1. Ni8As2P in C2/m, +0.8% biaxial strain parallel to (001): HSE06 computed band gap 0.0 eV